DFT results

formula, method, remark, "ΔE_f (vs. CH4(g), NH3(g), H2(g)) [eV]"
CHNC(CH3)NCH(ads) on CoAl(110) with Al/Co termination, r²SCAN+rVV10//rev-vdW-DF2, the same calculation in rev-vdW-DF2 missed its lab check; the slab's lower magnetic state isn't used, 4.88